{"formula": "reaction RhCp(CO)2* + O* → RhCp(CO)* + CO2* on Rh(100)", "xc": "r2SCAN+rVV10//rev-vdW-DF2", "remark": "the same calculation in rev-vdW-DF2 missed its lab check; an adsorbate's ring lies on the surface, and has nearly left its metal; only an estimate, as no saddle converged", "activation barrier from the separately adsorbed reactants [eV]": 1.32}